{"compound": "Sr₅Bi₂O₂", "space_group": "P4/mmm", "method": "DFT-LDA", "elastic constant C33 [GPa]": 98.20, "elastic constant C44 [GPa]": 27.89, "Poisson's ratio (Hill average)": 0.283, "longitudinal speed of sound in a polycrystal [km/s]": 3.899, "transverse speed of sound in a polycrystal [km/s]": 2.146, "elastic Debye temperature [K]": 237.3}
{"compound": "HfZrCSb", "space_group": "P3̄m1", "method": "r²SCAN", "volume [Å³ per atom]": 17.7}